Computed values

α-AlF3(01-12) at its sixfold-coordinated site, ligand transfer F* + SiCl4 → Cl* + SiFCl3, which hands Cl to a top Al atom (originally bonded to 6 F; already with 2 Cl in place of as many F), periodic surface cell, 1.92 nm² in area | r2SCAN+rVV10 (remark: the saddle covers only part of the step) | Cl-Al distance at the transition state (a bond that the reaction forms) 3.83 Å | Si-F distance at the transition state (a bond that the reaction forms) 4.19 Å | Si-Cl distance at the transition state (a bond that the reaction breaks) 2.85 Å | F-Al distance at the transition state (a bond that the reaction breaks, shorter of two) 1.76 Å | F-Al distance at the transition state (a bond that the reaction breaks, longer of two) 1.82 Å | lower bound on the transition state's imaginary frequency 129 cm-1
F-terminated α-Al2O3(0001) (15.3 F/nm²), ligand transfer F* + SiCl2(CH3)2 → Cl* + SiFCl(CH3)2, which hands Cl to a top Al atom (originally bonded to 3 O and 3 F), periodic surface cell, 1.37 nm² in area | r2SCAN+rVV10 | Cl-Al distance at the transition state (a bond that the reaction forms) 2.70 Å | Si-F distance at the transition state (a bond that the reaction forms) 1.95 Å | Si-Cl distance at the transition state (a bond that the reaction breaks) 2.72 Å | F-Al distance at the transition state (a bond that the reaction breaks, shorter of two) 1.88 Å | F-Al distance at the transition state (a bond that the reaction breaks, longer of two) 2.26 Å | lower bound on the transition state's imaginary frequency 140 cm-1